HSE06 predicts that F on O's site next to a vacancy of Y in cubic Y2O3 in Ia-3 (in its lowest form at each charge) (remark: not checked against measurements) has a min eig(Pij), elastic dipole tensor, q = -2, EF − E_VBM = 0 (positive for expansion) of 5.9 eV, a P2 (principal elastic dipole components ordered P1 ≤ P2 ≤ P3, positive = expansive), q = -2, EF = E_VBM of 8.1 eV and a maximum principal elastic dipole, charge -2, EF − E_VBM = 0 (positive for expansion) of 16.7 eV.
HSE06 predicts that B at the Al position complexed with Si at the Al position in aluminum nitride (AlN) (charge-state-specific ground-state geometry) (remark: not checked against measurements) has a lowest eigenvalue of the elastic dipole tensor in charge state 0 (positive for lattice expansion) of -16.0 eV, a middle principal value of the elastic dipole tensor Pij at q = 0 (positive = expands the crystal) of -13.1 eV and an elastic dipole tensor, max. principal value (q = 0, > 0 for expansion) of -1.1 eV.
HSE06 gives Sb at the La position in hexagonal lanthanum oxide in No. 164 (charge-state-specific ground-state geometry) (remark: not checked against measurements) a lowest eigenvalue of the elastic dipole tensor in charge state 0 (positive for lattice expansion) of -1.5 eV, a middle principal value of the elastic dipole tensor Pij at q = 0 (positive = expands the crystal) of -1.5 eV and an elastic dipole tensor, max. principal value (q = 0, > 0 for expansion) of 0.3 eV.
r2SCAN predicts that W on Hf's site in HfO2 in Pca21 (in its lowest form at each charge) (remark: the supercell may bias an open shell's anisotropy; not checked against measurements) has a min eig(Pij), elastic dipole tensor, q = +1, EF − E_VBM = 0 (positive for expansion) of -8.0 eV, a P2 (principal elastic dipole components ordered P1 ≤ P2 ≤ P3, positive = expansive), q = +1, EF = E_VBM of -6.3 eV and a maximum principal elastic dipole, charge +1, EF − E_VBM = 0 (positive for expansion) of -3.3 eV.
HSE06 gives Ti at an interstitial site in 4H-silicon carbide in No. 186 (charge-state-specific ground-state geometry) (remark: not checked against measurements) a min eig(Pij), elastic dipole tensor, q = +1, EF − E_VBM = 0 (positive for expansion) of 6.8 eV, a P2 (principal elastic dipole components ordered P1 ≤ P2 ≤ P3, positive = expansive), q = +1, EF = E_VBM of 23.0 eV and a maximum principal elastic dipole, charge +1, EF − E_VBM = 0 (positive for expansion) of 23.0 eV.
r2SCAN gives In at an interstitial site in beta-silicon nitride in No. 176 (in the lowest-lying minimum on its diffusion path) (remark: not checked against measurements) a min eig(Pij), elastic dipole tensor, q = +1, EF − E_VBM = 0 (positive for expansion) of -0.3 eV, a P2 (principal elastic dipole components ordered P1 ≤ P2 ≤ P3, positive = expansive), q = +1, EF = E_VBM of 17.5 eV and a maximum principal elastic dipole, charge +1, EF − E_VBM = 0 (positive for expansion) of 17.5 eV.
r2SCAN predicts that a vacancy of O next to a vacancy of O in alpha-Al2O3 in R-3c (in its lowest form at each charge) (remark: not checked against measurements) has a min eig(Pij), elastic dipole tensor, q = +2, EF − E_VBM = 0 (positive for expansion) of -4.4 eV, a P2 (principal elastic dipole components ordered P1 ≤ P2 ≤ P3, positive = expansive), q = +2, EF = E_VBM of 1.6 eV and a maximum principal elastic dipole, charge +2, EF − E_VBM = 0 (positive for expansion) of 16.6 eV.
HSE06 gives a substitutional Mn atom in silicon (Si) (charge-state-specific ground-state geometry) a lowest eigenvalue of the elastic dipole tensor in charge state 0 (positive for lattice expansion) of 0.9 eV, a middle principal value of the elastic dipole tensor Pij at q = 0 (positive = expands the crystal) of 0.9 eV and an elastic dipole tensor, max. principal value (q = 0, > 0 for expansion) of 8.4 eV.
HSE06 gives a Zn-site vacancy in monoclinic IGZO (InGaZnO4) in No. 10 (ordered cation arrangement, most stable geometry at each charge q) (remark: not checked against measurements) a min eig(Pij), elastic dipole tensor, q = -2, EF − E_VBM = 0 (positive for expansion) of -5.6 eV, a P2 (principal elastic dipole components ordered P1 ≤ P2 ≤ P3, positive = expansive), q = -2, EF = E_VBM of 2.9 eV and a maximum principal elastic dipole, charge -2, EF − E_VBM = 0 (positive for expansion) of 4.8 eV.
r2SCAN gives a vacancy of O next to a vacancy of Zr in HfZrO4 in Pc (an ordered alloy, in its lowest form at each charge) (remark: not checked against measurements) a min eig(Pij), elastic dipole tensor, q = -4, EF − E_VBM = 0 (positive for expansion) of 0.9 eV, a P2 (principal elastic dipole components ordered P1 ≤ P2 ≤ P3, positive = expansive), q = -4, EF = E_VBM of 16.1 eV and a maximum principal elastic dipole, charge -4, EF − E_VBM = 0 (positive for expansion) of 17.7 eV.
r2SCAN gives C at the As position complexed with an As-site vacancy in gallium arsenide (GaAs) (charge-state-specific ground-state geometry) a min eig(Pij), elastic dipole tensor, q = +2, EF − E_VBM = 0 (positive for expansion) of -4.1 eV, a P2 (principal elastic dipole components ordered P1 ≤ P2 ≤ P3, positive = expansive), q = +2, EF = E_VBM of -3.4 eV and a maximum principal elastic dipole, charge +2, EF − E_VBM = 0 (positive for expansion) of 0.4 eV.
HSE06 gives Na at the Ga position in monoclinic gallium oxide (charge-state-specific ground-state geometry) (remark: not checked against measurements) a lowest eigenvalue of the elastic dipole tensor in charge state 0 (positive for lattice expansion) of 3.6 eV, a middle principal value of the elastic dipole tensor Pij at q = 0 (positive = expands the crystal) of 12.9 eV and an elastic dipole tensor, max. principal value (q = 0, > 0 for expansion) of 15.9 eV.